DFT results

Q: What does HSE06 hybrid DFT give for a neutral germanium interstitial (Ge_i) in Ge6Si5C3 in Cm, monoclinic (28-atom simulation cell)?
A: The near-Fermi-level density of states (DOS, window half-width ≈ 0.4 eV) is 0.082 states/eV per atom.